Simulation summary

Crystal	Space group	Case	Theory	Remark	Strain energy per atom [meV per atom]	Average of the two in-plane principal stresses (tension taken as positive) [GPa]
RbCdInI4Br2	C2, No. 5	-0.75% biaxial strain parallel to (001)	vdW-DF2	doubtful: it relaxed to a cell whose proportions differ from the given one's by over 8%	0.364	-0.169